BaFeRhAs2 (I-4m2, No. 119) by r2SCAN meta-GGA => magnetic moment 0.00 μ_B/atom
CsIO2F4 (P-1, No. 2) by r2SCAN+rVV10 => magnetic moment 0.00 μ_B/atom
CaCoF4 (C2/c, No. 15) by r2SCAN+U => magnetic moment 0.00 μ_B/atom
TiMoP2 (Imm2, No. 44) by DFT (PBE) => magnetic moment 0.00 μ_B/atom
KBrF2 (P4/mmm, No. 123) by r2SCAN+rVV10 => magnetic moment 0.00 μ_B/atom
Zr3B4Cl2 (P-3m1) by DFT (PBE) => magnetic moment 0.00 μ_B/atom
AgGaSe2 (R-3m) by DFT (PBE) => magnetic moment 0.00 μ_B/atom
CoCr2Se4 (C2/m, No. 12) by r2SCAN+rVV10 => magnetic moment 0.00 μ_B/atom
Ca3UN4 (I4/mmm, No. 139) by DFT (PBE) => magnetic moment 0.00 μ_B/atom
Rh2TeBr4Cl (P-1, No. 2) by r2SCAN+D4 => magnetic moment 0.00 μ_B/atom
NaMg2MnO4 (P4/mbm, No. 127) by DFT (PBE) => magnetic moment 0.50 μ_B/atom
Ba3Ag3Bi2Sb (P-6m2, No. 187) by HSE06 hybrid DFT => magnetic moment 0.00 μ_B/atom